Simulation summary

Fe3RuTi4 in I4/mmm, #139 (I4/mmm ordered phase, 42% dissimilar pairs) was studied in PBEsol, where its mean atomic volume equals 12.8 Å^3/atom. Zr3Se in Cmcm was studied in r2SCAN, where its longest Se–neighbour distance in the first coordination sphere equals 2.945 angstrom. LaSeCl in Pnma, #62 was studied in MACE-MPA-0 (machine-learned potential), where its mean atomic volume equals 25.5 Å^3/atom. Within PET-MAD-S 1.6 (machine-learned potential), Pb3GeS2SeTe in I4mm, #107 (remark: without LO-TO splitting) is found to have a top zone-centre optical mode of 245 1/cm. UBa2Na2O2S4 in P-1, #2 was studied in r2SCAN, where its longest Na–neighbour distance in the first coordination sphere equals 2.392 angstrom. Within SevenNet-l3i5 (machine-learned potential), InY3N in Pm-3m, #221 (lattice parameters set to Y3TiN values) is found to have a bulk modulus B of 78 GPa. Within PET-MAD-S 1.6 (machine-learned potential), CaBaSb in P4/nmm, #129 is found to have a mean atomic volume of 37.1 Å^3/atom. Within EAM (force field), AuPtMo in Cmmm, #65 (lattice parameters set to MoPdPt values) is found to have a bulk modulus B of 219 GPa. Within PET-OMat-S (machine-learned potential), Ga4Ru2TaTi in P4mm, #99 (remark: without LO-TO splitting) is found to have a top zone-centre optical mode of 243 1/cm. Within HSE06, Sc3InO6 in Cm, #8 (lattice parameters set to InGa3O6 values) is found to have a calculated minimum direct band gap of 5.594 eV. Pt2RhFe5 in I4/mmm, #139 ((001) biaxial strain, ε = +2%) was studied in PBEsol, where its mean atomic volume equals 12.9 Å^3/atom. Within EAM (force field), Al2NiCo in Pmma, #51 ((010) biaxial strain, ε = -1%) is found to have a mean atomic volume of 11.3 Å^3/atom. AlRbS2 in C2/c, #15 was studied in HSE06, where its mean atomic volume equals 29.2 Å^3/atom. Os3Ba2O8 in C2/m, #12 was studied in PET-OMat-S (machine-learned potential), where its bulk modulus B equals 104 GPa. Within LDA, HgGeSe in Pmn21 is found to have a mean atomic volume of 23.7 Å^3/atom. Mo2HfS8 in C2/m, #12 was studied in rev-vdW-DF2, where its mean atomic volume equals 22.1 Å^3/atom.